DFT results

HSE gives diphosphorus pentaselenide [Fdd2] a computed band gap of 1.27 eV.
HSE predicts that HfVSSe₃ [P3m1] has a computed band gap of 0.00 eV.
WC predicts that PbCaSn₂O₆ [P4/mmm] has a computed band gap of 1.13 eV.
PBE0 gives Ti₂SnO₆ [C2] (+2% biaxial strain parallel to (001), zero out-of-plane strain) a computed band gap of 6.06 eV.
GGA-PBEsol gives LiAg [R-3m] a computed band gap of 0.00 eV.
GGA-PBE predicts that a nanosheet of plumbous oxide has a computed band gap of 2.65 eV.
r2SCAN+D3(BJ) predicts that TaNbMo₂S₈ [Pm] (uniaxially strained by -3.6% along [010]) has a computed band gap of 0.00 eV.
HSE gives Li2SbVO6 [R-3] a computed band gap of 2.91 eV.